Computed values

At the r²SCAN level, Ta2VO6 (P4_2/mnm) shows a density of 8.15 g/cm³, an energy above competing phases of -46 meV/atom and a cohesive energy of 7.15 eV/atom.
According to r²SCAN, Cu8Ge3 (C2/m) has a density of 8.72 g/cm³, an energy above competing phases of 62 meV/atom, a cohesive energy of 3.83 eV/atom and a states at Fermi level of 0.31 per eV per atom.
According to r²SCAN+rVV10, Mg3Cd2Se5 (I-4m2) has a density of 4.27 g/cm³, an energy above competing phases of 14 meV/atom and a cohesive energy of 3.31 eV/atom.
According to r²SCAN, MgIn2SnN4 (I-42m) has a density of 6.03 g/cm³, an energy above competing phases of 19 meV/atom and a cohesive energy of 3.89 eV/atom.
At the r²SCAN level, Zr15OsO32 (P1) shows a density of 6.08 g/cm³, an energy above competing phases of 32 meV/atom and a cohesive energy of 7.38 eV/atom.
According to r²SCAN+rVV10, Hf2Se (dihafnium selenide) (P6_3/mmc) has a density of 11.68 g/cm³, an energy above competing phases of -40 meV/atom, a cohesive energy of 6.31 eV/atom and a states at Fermi level of 0.35 per eV per atom.
At the r²SCAN+rVV10 level, In32AsP31 (P-43m) shows a density of 4.78 g/cm³, an energy above competing phases of 0 meV/atom and a cohesive energy of 3.44 eV/atom.
According to r²SCAN, ZnInAsSe (Pca21) has a density of 5.42 g/cm³, an energy above competing phases of 33 meV/atom and a cohesive energy of 2.90 eV/atom.
According to r²SCAN+rVV10, Sm16OsZn7Sb32 (I-42m) has a density of 7.74 g/cm³, an energy above competing phases of 33 meV/atom and a states at Fermi level of 0.32 per eV per atom.
According to r²SCAN+U, Li24CaMn3Cl32 (I4/mmm) has a density of 2.27 g/cm³ and an energy above competing phases of 11 meV/atom.
According to r²SCAN, Ni3Pt4 (R3) has a density of 16.70 g/cm³, an energy above competing phases of 47 meV/atom, a cohesive energy of 5.32 eV/atom and a states at Fermi level of 0.97 per eV per atom.
According to r²SCAN, MnNi2 (P4/mmm) has a density of 8.37 g/cm³, an energy above competing phases of 21 meV/atom, a cohesive energy of 4.39 eV/atom and a states at Fermi level of 0.47 per eV per atom.
According to r²SCAN, CaRh4Zn8 (I4/mmm) (spin-paired calculation) has a density of 8.06 g/cm³, a cohesive energy of 3.17 eV/atom and a states at Fermi level of 0.322 per eV per atom.
At the r²SCAN level, Re7B3 (P6_3mc) shows a density of 18.63 g/cm³, an energy above competing phases of 12 meV/atom, a cohesive energy of 7.38 eV/atom and a states at Fermi level of 0.47 per eV per atom. As measured, Re7B3 (P63mc) has a density of 18.63 g/cm³ (hexagonal, theoretical density).
According to DFT-LDA, Re2N (P6_3/mmc) has a density of 19.25 g/cm³, an energy above competing phases of 24 meV/atom and a states at Fermi level of 0.37 per eV per atom.
According to r²SCAN+D4, Nb2BS (P6_3/mmc) has a density of 6.74 g/cm³, an energy above competing phases of -22 meV/atom and a states at Fermi level of 0.32 per eV per atom.
According to rev-vdW-DF2, InAsS3 (Cmc21) has a density of 4.33 g/cm³ and an energy above competing phases of 10 meV/atom.
At the GGA-PBEsol level, Zr3SiO (Cmcm) shows a density of 6.57 g/cm³, an energy above competing phases of 4 meV/atom and a states at Fermi level of 0.39 per eV per atom.
According to r²SCAN, La5GaSn2 (I4/mcm) has a density of 6.38 g/cm³, an energy above competing phases of 5 meV/atom, a cohesive energy of 4.37 eV/atom and a states at Fermi level of 0.79 per eV per atom.
According to r²SCAN, Hf9W4Se (P6_3/mmc) has a density of 14.13 g/cm³, an energy above competing phases of 6 meV/atom, a cohesive energy of 6.81 eV/atom and a states at Fermi level of 0.73 per eV per atom.
At the r²SCAN+rVV10 level, Sr3As4 (Fdd2) shows a density of 4.72 g/cm³, an energy above competing phases of -11 meV/atom and a cohesive energy of 3.75 eV/atom.
According to r²SCAN+rVV10, RaLaAuS3 (Cmcm) has a density of 6.89 g/cm³, an energy above competing phases of 18 meV/atom and a cohesive energy of 5.02 eV/atom.
According to r²SCAN, NdMoBO6 (P2_1/c) has a density of 5.13 g/cm³ and an energy above competing phases of 14 meV/atom.
According to r²SCAN, melilite-type Sr2MnGe2OS6 has a density of 3.43 g/cm³, an energy above competing phases of -34 meV/atom and a cohesive energy of 4.40 eV/atom. When it is measured, the density is 3.45 g/cm³ (tetragonal, calculated from lattice parameters, X-ray).